La3Os3O11 (Pn-3) by DFT-r2SCAN → K$_{0}$ 177 GPa
Mo$_{2}$La$_{2}$O$_{9}$ (P1) by DFT-r2SCAN → shear modulus 36 GPa, Young's modulus E 94 GPa
Cr$_{4}$NbC$_{2}$N (R$\bar{3}$m), (01$\bar{1}$8) surface by DFT-r2SCAN → vacuum work function 3.98 eV
Sr3VO6 (Cmc21) by a test of r²SCAN's magnetic order (no splitting calculated) (remark: not an altermagnet) → HSE06 mean altermagnetic band splitting 0.000 eV